Computed values

r2SCAN+rVV10 predicts that tetraisopropoxohafnium adsorbed on Si(100)-(2×1):H with one H per dimer atom (2.36 nm² supercell) has a shortest distance from the molecule's Hf to the surface's H of 3.42 Å.
r2SCAN+rVV10 gives methoxo(methyl)bis(methylcyclopentadienyl)hafnium adsorbed on α-cristobalite SiO2(101) surface with 4.9 NH2 groups per nm² (1.63 nm² supercell) (remark: the slab has a lower form; the surface is metastable, as it has a lower form) a shortest distance from the molecule's Hf to the surface's H of 3.14 Å and a net Bader charge of the adsorbed molecule of -0.01 e.